- Zr3WN6(010) surface in Cmc21, No. 36, terminated by 2 N over N: r2SCAN surface energy per unit area 1.93 J m⁻²
- Ca3Ga2N4(100) surface in C2/c, No. 15, terminated by half a plane of Ca over CaN, from the bulk band edges: HSE06 ionisation energy 2.38 eV
- InAsS3 in Pnma, Fe on As's site: r²SCAN+rVV10 with HSE06 band edges transition level ε(2+/+) measured from the VBM 0.29 eV, transition level ε(2+/+) measured down from the CBM 1.37 eV, transition level ε(+/0) measured from the VBM 0.63 eV, donor ionization energy (+/0) 1.03 eV, acceptor ionization energy (0/-) 1.20 eV, transition level ε(0/-) measured down from the CBM 0.46 eV
- In0.875Mn0.125N in P63mc, random alloy: r2SCAN mean separation between nearest-neighbor indium and nitrogen atoms 2.16 Å, mean separation between nearest-neighbor manganese and nitrogen atoms 1.99 Å
- Ba2OSe in Pmn21, No. 31, O self-interstitial: HSE06 transition level ε(0/2-) measured from the VBM 1.46 eV, transition level ε(0/2-) measured down from the CBM 1.44 eV
- YWN3 in C2/c, interstitial W, in the growth that favours it most: r²SCAN with HSE06 band edges (remark: further charges may be stable) formation energy at the VBM for charge state 0 3.33 eV
- monoclinic zirconium(IV) oxide, defect pair of Hf on the Zr site and Cl on the O site: PBE0 transition level ε(+/0) measured from the VBM 5.26 eV, acceptor ionization energy (0/-) 5.52 eV
- AgAl3As2Te2(001) surface in P-4m2, No. 115, terminated by half a plane of Ag over Te, from the bulk band edges: r²SCAN+rVV10 CBM depth below vacuum 3.34 eV
- Mg2Al2S5 in P-3m1, No. 164, Al self-interstitial: r²SCAN+rVV10 with HSE06 band edges (remark: further charges may be stable) ZPL position for hole capture by a center of charge +2 1.57 eV, E_rel (h⁺ capture at q = +2) 1.25 eV, mean phonon energy Eph for capture of a hole by the +2 charge state 39 meV, lower limit of the Huang-Rhys parameter for hole capture at q = +2 31.9, classical barrier ΔEb for non-radiative hole capture in the +2 charge state 0.02 eV
- orthorhombic diantimony triselenide in Pnma, No. 62, Si on the Sb site, Wyckoff position 4c at (0.36, 0.25, 0.96): r²SCAN+rVV10 with HSE06 band edges ZPL position for hole capture by a center of charge -1 0.80 eV, E_rel (h⁺ capture at q = -1) 0.45 eV, mean phonon energy Eph for capture of a hole by the -1 charge state 21 meV, lower limit of the Huang-Rhys parameter for hole capture at q = -1 21.5, classical barrier ΔEb for non-radiative hole capture in the -1 charge state 0.07 eV
- cadmium(II) telluride, interstitial B (B_{i}) diffusion, zinc-blende, 3+ charge state: RPA+ on r²SCAN's orbitals (remark: this method missed its lab check) ΔEm for three-dimensional migration 1.06 eV
- beta-Si3N4 in P63/m, B on Si's site next to B on Si's site: PBE0 (remark: the host may rearrange around B_Si–B_Si(0)) acceptor ionization energy (0/-) 1.99 eV
- dolomite-type MgSn(BO3)2(01-12) surface, terminated by half a plane of O over half a plane of B2O2, half a plane of O and MgSn, from the bulk band edges: HSE06 ionisation energy 9.47 eV
- GeSi2As3(20-1) surface in C2/m, No. 12, terminated by As over 2 As, from the bulk band edges: r²SCAN+rVV10 ionisation energy 5.00 eV
- NaVO2F2 in P21, No. 4, antisite F on the O sublattice, at (0.41, 0.51, 0.86), Wyckoff 2a: HSE06 (remark: further charges may be stable) transition level ε(+/0) measured from the VBM 2.65 eV, donor ionization energy (+/0) 1.21 eV
- NbRhP(100) surface in Pnma, No. 62, terminated by Nb over Rh: r2SCAN displacement of surface niobium atoms away from the middle of the slab -0.42 Å